NaMnScO3 [#160] by r2SCAN+U → E_f -2.77 eV/atom
Cr7Ge [#12] by r2SCAN → volume 13.4 Å³ per atom
Cu4FeS4(112) [#121] by r2SCAN → surface energy per unit area 0.51 J m⁻²
AsTeCl(101) [#62] by r2SCAN+rVV10 → surface energy per unit area 0.23 J m⁻²